First-principles data

* amorphous In-Ga oxide (In:Ga = 1:2), Ga atom (with a share of the trapped electrons; neighbours O at 1.84, 1.90 and 1.93 Å; nearest metal Ga at 2.64 Å; 1.62 Å from the defect) at an O vacancy (charge 0; the missing O was bonded to 1 In and 3 Ga; nearest metals Ga at 1.6 Å, Ga at 1.7 Å, Ga at 2.3 Å, In at 2.7 Å and Ga at 3.2 Å): LAK on r²SCAN geometries (remark: such values missed their lab check; a learned potential made the glass) ⁷¹Ga quadrupole coupling constant (C_Q) -14.4 MHz, η$_{Q}$ 0.59
* amorphous multicomponent oxide with In, Ga and Zn cations in a mole ratio of 10:1:1, In atom (bonded to 4 O; to 5 O without the defect; 2.51 Å from the defect) at an O vacancy holding two H (charge +2; as one H on metal and a hydroxyl; the missing O was bonded to 3 In and 1 Ga; nearest metals Ga at 1.8 Å, In at 2.2 Å, In at 2.5 Å, In at 2.8 Å and In at 3.6 Å): r2SCAN meta-GGA (remark: not checked against measurements; a learned potential made the glass; includes a lasting rearrangement of the glass; without the cell's charged background, about 0.2 eV higher per unit of positive charge; with the core hole its sign may differ) ΔE$_{B}$(In 1s, initial state) with respect to the pristine-film In average 0.42 eV, initial-state ΔBE(In 1s) vs. the same atom without the defect 0.20 eV
* tetragonal TiO$_{2}$ (titanium dioxide) in #136, rutile-type structure, uniaxial tension along [100], other stresses relaxed: r2SCAN meta-GGA transverse strain ε$_{⊥}$ orthogonal to [010] and the load under an applied tensile strain of 1% -0.1 %
* a-Ga-Zn-O (cation ratio Ga:Zn = 1:5), Zn atom (bonded to 4 O; 3.09 Å from the defect) at interstitial H (charge -1; as a hydroxyl; nearest metals Zn at 2.4 Å, Ga at 2.4 Å, Zn at 2.5 Å, Zn at 2.7 Å and Zn at 2.7 Å): LAK on r²SCAN geometries (remark: such values missed their lab check; a learned potential made the glass; metals trap two of the electrons, and in HSE06 such forms are almost never as stable as charge +1; includes a lasting rearrangement of the glass) ⁶⁷Zn quadrupolar coupling constant C_Q 25.5 MHz
* amorphous Al$_{2}$O$_{3}$ bearing 7.2 fluorine atoms per square nanometer, C atom (bonded to 2 F and C; C-F 1.30 Å, C-C 1.33 Å) of intact adsorbed hexafluorobutadiene, at a coverage of 0.90/nm²: r²SCAN on r²SCAN+rVV10 geometries (remark: one small patch, and a learned potential made the glass; the surface is metastable, as it has a lower form) initial-state Bader charge of C (no core hole) 1.17 e, Q$_{Bader}$ of C (final state, incl. core-hole charge) 0.32 e, adsorbate's uptake of Bader electrons in response to core ionisation (overstates the charge transfer) 0.07
* gas-phase ion-pair formation e⁻ + MoCl4(NMe2) → MoCl4⁻ + NMe2⁺ (rearranged) + e⁻: PBE0-D3(BJ)//ωB97X-D3(BJ) (remark: not checked against measurements) thermodynamic energy threshold E$_{thr}$ at 0 K 4.91 eV
* rhombohedral LaAlO3 in R-3c, Mg on Al's site next to N on O's site, charge +2, C1 symmetry: r2SCAN meta-GGA interatomic distance d_N–O from the defect N, averaged over 2 adjacent O atoms 1.483 Å, net integrated spin magnetization 0 μ_B
* Si atom migration along the coincidence-matched Al(111)/TiN(111) heterointerface with Ti-terminated TiN, 13:12 surface unit cells, twist angle 16.1°, in-plane strain in TiN of -1.7% and -1.7%: r2SCAN meta-GGA (remark: this method missed its lab check; an idealized interface) segregation energy relative to the most stable site in bulk Al (negative = favourable) -0.63 eV
* polar orthorhombic (Pca21) HfO2 with Y on 6.25% of the cation sites and Ta on 6.25% of the cation sites, clamped to the polar phase's (001) plane at +2% biaxial strain, in its own lowest orientation, one quasi-random Hf28Y2Ta2O64 cell: r²SCAN+rVV10 (remark: not checked against measurements) ΔE vs. polar Pca21 film -12.4 meV per formula unit
* baddeleyite (zirconium dioxide), Cl substituting for O neighboring Mg substituting for Zr, charge -2, spin 1/2, on the O site with 3 Zr at a mean 2.09 Å, about C1 symmetry, nucleus: Zr with 7 O at 2.04 to 2.30 Å, 5.63 Å from the atom with the most spin: PBEsol on HSE06 geometries (remark: hardly checked against measurements for such a metal; the orbital term is left out, and may be large; the isotropic part lacks core polarization) Zr-91 spin-dipolar hyperfine constant A$_{dip}$ (A∥ = A$_{iso}$ + 2A_dip) 0.55 MHz
* isolated Si atom adsorbed on the basal plane of single-layer 1T-ZrS$_{2}$: rev-vdW-DF2 (remark: the same calculation in r2SCAN+rVV10 missed its lab check on barriers) ΔE$_{hop}$, easy direction 0.529 eV
* 3C-SiC in F-43m, interstitial Zn, charge +2: PBEsol (partly with r²SCAN force constants) + T-matrix (remark: not checked against measurements; the defect's scattering is probably a little low; a charged defect's resonance can depend on the cell's size) first (lowest) phonon-scattering resonance frequency, from phase shifts, whether sharp or broad 5.2 THz
* hydroxylated monoclinic HfO2(-111), with 2.3 terminal OH and 2.3 bridging OH per nm², reaction O-H* + PCl3 → O-PCl2* + HCl (first ligand exchange), 1.31 nm² cell: HSE06-D3(BJ)//r²SCAN+rVV10 (remark: not checked against measurements) energy of adsorption of the unreacted species (exothermic taken as negative) -1.00 eV, energy of reaction ΔE$_{r}$ (reactants and products both separated) -1.42 eV
* P-4m2 Si$_{3}$Ge with 1.9×10²⁰ In atoms/cm³ occupying 0.521% of the Si positions, ordered alloy, neutral dopants (periodic supercell), site neighbored by 2 Si and 2 Ge, pristine r2SCAN lattice, site symmetry mm2, spin-orbit coupling excluded: r2SCAN meta-GGA (remark: not checked against measurements; another form is close in energy, and other methods may prefer it) free holes per dopant 1
* Ni3Al in Pm-3m, antisite disorder, long-range order parameter 0.49, where 1 is ordered and 0 random, begun with parallel moments, atoms at rest, averaged over directions, two spin channels in parallel: PBEsol + Kubo-Greenwood (remark: not checked against measurements; spin mixing could raise it; spin-orbit coupling, which is left out, would probably raise it; any ferromagnetism of this host is weak, and may not be real) residual (zero-temperature) resistivity 65.9 μΩ-cm
* H$_{2}$* → 2 H* on EtCp/Mo(110) at 2.3 EtCp nm⁻², supercell area of 1.75 nm²: r²SCAN+rVV10//rev-vdW-DF2 (remark: not checked against measurements; an adsorbed state may be short-lived; it may split as it lands) Δ$_{r}$E for separately adsorbed species -1.45 eV
* the aqueous cleavage of the Si-C bond of Si(OH)3-CH2SiH3 (a cluster model of SiC or SiCO) by water, 6 further explicit waters, in pure water, a second alternative to the lowest path found, direct path with no adduct: r²SCAN-D4/SMD//B3LYP-D4 (remark: this method missed its lab check) activation free energy at 25 °C (largest rise from the reactants or any earlier minimum) 169.3 kJ mol⁻¹
* diffusion of the pair of substitutional Ta and a vacancy on Ni sites along the Σ3 (111)[1$\bar{1}$0] symmetric tilt grain boundary in CsCl-type NiAl: DFT (PBEsol) (remark: not checked against measurements; the defect's lowest form includes an antisite, and might come apart) ΔE$_{seg}$ (reference: same defect in bulk NiAl, negative = segregation favored) -1.50 eV
* one Hf atom filling a single Si vacancy 2.1 Å beneath the Sc-terminated (010) facet of ScSi, in the c < a < b setting, Hf leaves the lattice site during relaxation: BEEF-vdW on rescaled rev-vdW-DF2 geometries (remark: the same calculation in rev-vdW-DF2 missed its lab check on pure metals; a host atom moved far off its site; reference state: run without spin, though it may be magnetic) energy change on moving the impurity to this site from an equivalent site 5.4 Å below the surface -0.61 eV
* one Pd atom filling a single Ta vacancy 1.2 Å beneath the Si-terminated (10$\bar{1}$2) facet of TaSi$_{2}$: rev-vdW-DF2 perpendicular height of palladium measured from the outermost atoms of the clean surface -1.42 Å, shift of Pd from its lattice site 0.23 Å, r(Pd–nearest Si) 2.47 Å, r(Pd–nearest Ta) 3.04 Å, Bader effective charge of Pd -0.67 e, largest atomic displacement in the host lattice 0.53 Å
* cubic Cu (copper) in #225, Bi impurity on the (100) surface, Bi incorporated in the step-edge row by replacing one Cu, Bi–Bi spacing 7.6 Å along the step, steps running along [011] between 11.4 Å terraces on non-reconstructed vicinal (9 $\bar{1}$ 1): DFT (PBEsol) (remark: converged only to about 0.04 eV) work function change relative to the clean surface -0.09 eV
* Ta(CH$_{3}$O)$_{2}$Cl$_{3}$ + CH$_{3}$OH → Ta(CH$_{3}$O)$_{3}$Cl$_{2}$ + HCl (gas-phase protonolysis): r²SCAN-D4//ωB97X-D3(BJ) (remark: the same calculation in ωB97M-V missed its lab check on transition metals' reaction enthalpies) ΔH$_{rxn}$ at 298 K -3.8 kJ mol⁻¹
* a-In-Zn-O (cation ratio In:Zn = 5:1), O atom (neighbours Zn at 2.05 Å (which has 5 O), In at 2.14 Å (5 O), In at 2.17 Å (6 O), In at 2.17 Å (5 O); 3.39 Å from the defect) at an O vacancy (charge +2; the missing O was bonded to 3 In and 1 Zn; nearest metals Zn at 1.3 Å, In at 2.3 Å, In at 2.4 Å, In at 2.9 Å and Zn at 3.2 Å): LAK on r²SCAN geometries (remark: such values missed their lab check; a learned potential made the glass; includes a lasting rearrangement of the glass) oxygen-17 quadrupolar coupling C_Q 2.39 MHz, η$_{Q}$ 0.67
* Si$_{0.5}$Ge$_{0.5}$(100) in which every dimer has its Si capped by OH and its Ge by H, on alternate sides of the row, etch step (*GeH)(*Si)2Si(OH) + HBr(g) → (*GeH)(*Si)SiBr(OH) + *SiH (HBr breaking the Si-Si back bond), before the step the site Si has bonds of 1.66 (to O), 2.35 and 2.37 (to Si) and 2.47 Å (to Ge), 1.22 nm² slab cell: rev-vdW-DF2//r²SCAN+rVV10 (remark: not checked against measurements; one random arrangement of the alloy) adsorption energy of the unreacted molecule (negative = exothermic) -0.42 eV, E$_{rxn}$ at the lowest-energy site found, separated reactants → product -0.62 eV